Simulation summary

When AuBiTe$_2$ [R-3m] is calculated with GAM, the average volume per atom is 32.2 Å3/atom.
When HfPt$_3$S$_8$ [P-3m1] (under biaxial strain of +3% in the (0001) plane) is calculated with optB88-vdW, the average volume per atom is 20.4 Å3/atom.
When SrSn2Br5Cl [Cm] is calculated with PET-OMAD-S (machine-learned potential), the average volume per atom is 32.5 Å3/atom.
When Ge4SF6 [R3] (at 6 GPa) is calculated with LDA, the average volume per atom is 13.5 Å3/atom.
When Pd$_5$Sn [C2/m] (under biaxial strain of -1.5% in the (010) plane) is calculated with HSE12s, the average volume per atom is 15.4 Å3/atom.
When SrCu$_2$SiAs [I4mm] is calculated with HSE12s, the average volume per atom is 18.2 Å3/atom.
When HfTiN$_2$O [I4mm] is calculated with r²SCAN, the average volume per atom is 15.7 Å3/atom.
When SnS$_2$ [R-3m] is calculated with optB88-vdW, the average volume per atom is 24.1 Å3/atom.